1. glassy InGaZnO4, O atom (bonded to 2 Ga and 2 Zn; 2.44 Å from the defect) at interstitial H (charge +1; as a hydroxyl; nearest metals Zn at 2.3 Å, Zn at 2.3 Å, Zn at 2.5 Å, In at 2.6 Å and Ga at 2.9 Å): r²SCAN (remark: not checked against measurements; a learned potential made the glass; without the cell's charged background, about 0.2 eV higher per unit of positive charge; with the core hole its sign may differ) initial-state contribution to the O 1s binding energy shift from the average over O atoms in the defect-free film 0.67 eV, O 1s binding energy shift without final-state effects, relative to the same atom in the absence of the defect 0.07 eV